Calculated properties

SiSO in I2_12_12_1, No. 24 by r2SCAN (remark: doubtful: the cell and its end members may not have kept one structure) → formation energy referenced to the I-42d phases of SiS2 and SiO2 97.98 meV/atom